Calculated properties

According to PET-OMat-S (machine-learned potential), neutral antisite Ga on the Sb sublattice (site 2 of 7) in rhombohedral Al6GaSb7 (R3m, rhombohedral) (42-site supercell, all Δμ = 0 relative to the elemental phases) has a formation energy of 1.76 eV. At the PBEsol level, a neutral La vacancy (next to 3 S and 3 Se) in La8AsSe4S3 (R-3m) (32-atom cell, from the pure elements) (remark: doubtful) shows a formation energy of 2.74 eV. According to PBEsol, a neutral Te-on-Se antisite in LaAgSeTe (P21/c) (32-atom cell, from the pure elements) has a formation energy of 0.90 eV. According to r2SCAN+rVV10, neutral interstitial Cu in monoclinic ordered Sc0.375Ga0.125Al0.5N (Cm, monoclinic) (32-site supercell, all Δμ = 0 relative to the elemental phases) has a formation energy of 5.24 eV.